{"compound": "MgTiSi₂Te₆", "space_group": "R3", "system": "neutral Mg-site vacancy (V_{Mg}), Mg-rich", "method": "DFT-r2SCAN", "formation energy [eV]": 3.43}
{"compound": "ScIn₂TaO₆", "space_group": "P312", "system": "neutral In-site vacancy (V_{In}), In-rich", "method": "DFT-r2SCAN", "formation energy [eV]": 5.64}